DFT (PBE) run on PtNiSi2 (Pmn21), -0.8% biaxial strain in the (100) plane finished: maximum first-shell bond length around nickel = 2.826 Å, strain component in the direction normal to (100) = 0.895 %
GW (G₀W₀@PBE) run on hexagonal ZnSe finished: computed smallest direct gap = 2.423 eV; vs observed: band gap 2.83 eV (wurtzite, 300 K)
r2SCAN meta-GGA run on TiSiO4 (P-421m) finished: computed smallest direct gap = 1.978 eV
PET-OMAD-S (machine-learned potential) run on PbSi3CGe3 (Pmm2), -1% biaxial strain in the (100) plane finished: strain-induced change in total energy = 1.270 meV per atom, avg. in-plane stress (+ = tension) = -1.047 GPa
DFT (PBE) run on Sr3SiSe (P3m1), at 4 GPa (remark: doubtful) finished: hole eff. mass (directional harmonic avg.) = 0.376 m_0
DFT (PBEsol) run on ilmenite-type CaSnO3, +1% uniaxial strain along [0001], other dimensions held finished: static εr = 11.0; vs observed: unstrained CaSnO3 (perovskite, Pnma): static permittivity 14 (ceramic, 293 K, at 1 MHz)
DFT (PBEsol) run on Fe14CoNi (Cmmm), -1% biaxial strain in the (001) plane finished: maximum first-shell bond length around cobalt = 2.409 Å, strain component in the direction normal to (001) = 0.679 %
DFT-LDA run on Ba3HfSn2O9 (P4/mmm), -0.5% uniaxial strain along [110] finished: computed smallest direct gap = 1.600 eV
DFT (PBEsol) run on Li3Ru3PdO8 (R-3m), on the lattice of Li3Fe3PdO8 (remark: doubtful: two programs disagree under PBEsol) finished: electronic density of states near the Fermi level (within about 0.4 eV) = 0.425 states/eV per atom
PBE0@PBE run on KSrHfBiO6 (F-43m) finished: computed VBM–CBM gap = 3.63 eV
DFT (PBE) run on Hf2TiSe3Te3, two-dimensional structure finished: electronic density of states near the Fermi level (within about 0.2 eV) = 0.246 states/eV per atom
PBEsol+D3(BJ) run on CdMgTe2 (P3m1) finished: ΔEf = -0.44 eV atom⁻¹